Calculated properties

MgCdTe2 in P-4m2, +2.4% strain along [001], no Poisson relaxation
functional: PBE+D3(BJ)
theoretical energy gap: 1.49 eV